{"formula": "Si-O bond breaking by H2O in the water-solvated Si(OH)3-OSi(OH)3 cluster model of SiO2", "case": "+4 explicit H2O, pure H2O, associative, not the lowest path found", "xc": "ωB97M-V/C-PCM//B3LYP-D4", "remark": "this method missed its lab check", "ΔG‡(25 °C, largest rise from reactants or any earlier minimum) [kJ mol⁻¹]": 89.0}
{"formula": "(001)-(2×1) surface of Si0.25Ge0.75, hydrogen-terminated away from the reaction site", "case": "reaction Ge2H6(g) → GeH3* + GeH3* (dissociative adsorption) at the two atoms of one dimer (bare Si and bare Si), surface supercell of 2.51 nm²", "xc": "r²SCAN+rVV10", "remark": "this method missed its lab check on barriers; a lower path may exist; one random arrangement of the alloy", "forward reaction barrier from the adsorbed state [eV]": 0.65, "relative energy of the transition state (zero = separated reactants) [eV]": 0.12, "overall activation energy, largest rise from any state to a later one [eV]": 0.65}